| compound | space group | system | functional | highest spin magnetic moment among all atomic sites [Bohr magnetons] | median optical excitation energy [eV] |
|---|---|---|---|---|---|
| Sr2CuSb2O8 | C2/m | at the lattice parameters of Sr2CuP2O8 | PBEsol0 | 0.696 | 12.57 |